## ordered Hf0.4Ti0.6N in C2/m, +2% biaxial strain in the (001) plane
DFT-r2SCAN results
longest N–X distance (X = first-shell neighbor): 2.254 Å
strain along the (001) plane normal: -1.221 %

## BAlNSb in Pmm2, at 9 GPa
DFT-PBEsol results
longest N–X distance (X = first-shell neighbor): 1.562 Å
volumetric strain: -8.126 %

## ordered W0.5Mo0.5N in Pmm2, -0.5% biaxial strain in the (010) plane
DFT (LDA) results
longest N–X distance (X = first-shell neighbor): 2.191 Å
strain along the (010) plane normal: 0.361 %

## LiMn2N2F2 in Cm, +1% biaxial strain in the (001) plane
DFT-PBE results
remark: not the ground state
longest N–X distance (X = first-shell neighbor): 2.133 Å
strain along the (001) plane normal: -0.645 %